Calculated properties

Ta4TiC2N3 (P3m1) by DFT-PBEsol → bulk modulus 317 GPa
AuInSn (P42/mmc) by PET-OMAD-S (machine-learned potential) → bulk modulus 66 GPa
aluminium monoxycarbide (Al2CO) (#122) by DFT-PBEsol → bulk modulus 160 GPa
Ca2AsF (#59) by SevenNet-l3i5 (machine-learned potential) → bulk modulus 48 GPa